* tetragonal Cu-Al compound CuAl2 (I4/mcm), Zn in solid solution, chemical potentials bounded by the elemental phases or spontaneous vacancy formation, competing compounds not considered: PBEsol on r2SCAN geometries (remark: the same calculation in r2SCAN missed its lab check) equilibrium activation energy of diffusion by Al vacancies, from its most stable site (Cu-rich) 1.78 eV, equilibrium activation energy of diffusion by Al vacancies, from its most stable site (Al-rich) 2.35 eV
* cubic Al-Sc compound Al3Sc (Pm-3m), Zn in solid solution, chemical potentials bounded by the elemental phases or spontaneous vacancy formation, competing compounds not considered: RPBE on r2SCAN geometries (remark: the same calculation in r2SCAN missed its lab check) equilibrium activation energy of diffusion by Al vacancies, from its most stable site (Al-rich) 2.31 eV, equilibrium activation energy of diffusion by Al vacancies, from its most stable site (Sc-rich) 1.73 eV